Within DFT-r2SCAN, monoclinic Rh-Ni-Al compound RhNiAl2 (Cm) is found to have an electronic DOS in a window of about ±0.2 eV centered on the Fermi energy of 0.389 states/eV per atom, a mean magnitude of the group velocity on the Fermi surface of 4.854 10⁵ m/s, a direction-averaged Drude plasma frequency of 4.862 eV and a ρ0λ averaged over transport directions of 12.31 10⁻¹⁶ Ω m².
Within DFT (LDA), tetragonal zirconium titanium nickel germanide ZrTiNi2Ge4 (P4mm) is found to have an electronic DOS in a window of about ±0.2 eV centered on the Fermi energy of 0.667 states/eV per atom.